formula; symmetry; functional; V/N [A^3/atom]
Ti3C2Se; P-3m1; r²SCAN; 12.4
PdPb3Bi2; #123; optB86b-vdW; 27.7
ordered LiIn0.5Ga0.5Te2; #82; r2SCAN+rVV10; 31.1
Na6RhH8; #225; r²SCAN; 13.1
Ru2Ir; #63; PBEsol; 13.6
Cs4BaSr3Sb3AsO12; P3; r²SCAN; 22.3
BiS2; C2/m; r2SCAN+rVV10; 24.5
TiMo2Te6; #8; r2SCAN+rVV10; 26.0
Pd5Zn5Sb; #156; r2SCAN+rVV10; 15.2
Ba5O4; #87; r2SCAN+rVV10; 23.9
Mg4RhPt; #97; r²SCAN; 18.6
KBa2Sb2O7; #139; r²SCAN; 15.4